Calculated properties

## orthorhombic Ni2MgO4 (012) (Pmma, no. 51)
PET-MAD, on structures that it relaxed and DFT didn't results
remark: on (012), C next to Ni, H to Ni and O
dissociative adsorption barrier of gas-phase CH4 (MLIP, on MLIP-relaxed structures): 0.48 eV
activation energy for CH4* dissociation (ML potential energies and geometries): 0.67 eV
transition-state energy ETS for dissociative adsorption of CH4 (ML force field for both relaxation and energies): 0.48 eV

## RuIr2Zn9 (P63/mmc), (0001) surface
PET-MAD, on structures that it relaxed and DFT didn't results
remark: on (0001), next to Ir
dissociative adsorption barrier of gas-phase CH4 (MLIP, on MLIP-relaxed structures): 0.79 eV
activation energy for CH4* dissociation (ML potential energies and geometries): 0.97 eV
transition-state energy ETS for dissociative adsorption of CH4 (ML force field for both relaxation and energies): 0.79 eV
CH4 dissociation final-state energy EFS (adjacent fragments, ML potential energies and geometries): 0.39 eV